Within r2SCAN+rVV10, the (001) surface plane of B11 ZrAg (6.5 Å slab) is found to have a density of states N(E) averaged over approximately EF ± 0.2 eV of 1.970 states/eV per atom.

Within rev-vdW-DF2, a slab cut parallel to the (110) plane of RuIrSi2 (film thickness ~15 Å) is found to have a calculated band-gap energy of 0.00 eV.